Stillinger-Weber (force field) run on Hg5Zn3SSe7 [R3m] finished: softest optical mode frequency at q = 0 (negative if unstable) = 18.33 cm⁻¹
WC run on antifluorite potassium hexachlorostannate (remark: doubtful) finished: hole conductivity effective mass (directional harmonic mean) = 1.414 m_e
GGA-PBEsol run on Mg2CdZn3O6 [R3], +1.2% strain applied along the [0001] axis finished: atomic volume = 12.5 Å³ per atom
GGA-PBE run on orthorhombic TiNiSi [Pnma], +3% biaxial strain in the (100) plane finished: first-shell Ni bond distance (max.) = 2.894 Å, (100) out-of-plane strain = -2.177 %